Simulation summary

NH adsorbed on NH-covered Ru(0001) (initial coverage 5.9 per nm²) (cell cross-section 1.02 nm^2) was studied in rev-vdW-DF2, where its shortest adsorbate-to-substrate N–Ru bond distance equals 2.02 Å and its N–H bond distance in the adsorbate equals 1.02 Å.
NH3 adsorbed on bare RuAl(110) (coverage 1.00 per nm², intact) was studied in RPBE, where its shortest N(adsorbate)-Ru(surface) bond length equals 2.28 Å.